Task: estimate the DFT-PBEsol result for WNbMo6 intermetallic in Amm2.
Answer: volume 16 Å³ per atom

Q: What does PET-OMAD-S (machine-learned potential) give for BaCuSi2 (barium copper silicide) in R-3m?
A: The formation energy is -0.3 eV per atom.

Task: estimate the r²SCAN+rVV10 result for Al4 In1 N2 P3 in R3m.
Answer: volume 17 Å³ per atom

Q: What does PET-OMat-S (machine-learned potential) give for Ta2V2WCr intermetallic in P4mm (remark: without LO-TO splitting)?
A: The highest zone-center phonon is 292 cm⁻¹.

Task: estimate the TPSSh result for PdPtAgS3 (palladium platinum silver sulfide) in C2/m.
Answer: theoretical band gap 0.9 eV

Task: estimate the DD-RSH-CAM result for AuCd2AlS4 (gold cadmium aluminum sulfide) in I-42m.
Answer: theoretical band gap 2.3 eV

Q: What does DFT-r2SCAN give for ZrSiNbN3 in P3m1?
A: The formation energy is -1.0 eV per atom.

Q: What does DFT-r2SCAN give for CaMgSe2 (calcium magnesium selenide) in R3m?
A: The hole mass (harmonic mean over directions) is 0.442 m_e and the energy relative to the R-3m structure is 81.15 meV/atom.

Task: estimate the rVV10 result for In2GaF5 (indium gallium fluoride) in I4mm (-1% [110] uniaxial strain) (remark: without LO-TO splitting).
Answer: highest zone-center phonon 555 cm⁻¹

Q: What does rVV10 give for F in C2/m?
A: The volume is 14 Å³ per atom.

Q: What does PET-OMat-S (machine-learned potential) give for RbKLiP (rubidium potassium lithium phosphide) in P63mc?
A: The bulk modulus is 10 GPa.

Task: estimate the DFT-HSE06 result for Pd2InTi intermetallic in P4/mmm.
Answer: volume 17 Å³ per atom

Q: What does DFT-r2SCAN give for As1 Rb1 S2 in Cc ((010) in-plane biaxial strain of +1%)?
A: The volume is 33 Å³ per atom.

Q: What does DFT (LDA) give for K2AcScSe4 (potassium actinium scandium selenide) in P2/m (keeping the K2AcYSe4 lattice)?
A: The theoretical smallest direct gap is 1.649 eV.

Q: What does PET-OMAD-S+D3(BJ) (machine-learned potential) give for Cd3Se2Te in C222?
A: The formation energy is -0.4 eV per atom.

Q: What does DFT-PBEsol give for CaMg5Se6 (calcium magnesium selenide) in C2/m ((100) in-plane biaxial strain of +0.5%)?
A: The static dielectric constant is 18.